LAK on r2SCAN geometries run on amorphous In-Ga oxide (In:Ga = 1:2), Ga atom (bonded to 4 O; to 5 O without the defect; 2.89 Å from the defect) at an O vacancy holding one H (charge +1; as H on metal; the missing O was bonded to 3 Ga; nearest metals Ga at 1.6 Å, Ga at 2.8 Å, Ga at 2.9 Å, In at 3.1 Å and Ga at 3.5 Å) (remark: such values missed their lab check; a learned potential made the glass; the sign means little, as η is near 1) finished: ⁷¹Ga quadrupole coupling C_Q (eQV_zz/h) = -26.2 MHz